DFT results

Cd3Al2SnO8 (Cm) | MACE-MPA-0 (machine-learned potential) | cell volume per atom 13 Å³ per atom
CrN2Na (#122), under biaxial strain of +1.6% in the (001) plane, other dimensions fixed | SevenNet-l3i5 (machine-learned potential) | E(ε) − E(0) 2.852 meV atom⁻¹ | average in-plane stress (tensile positive) 1.984 GPa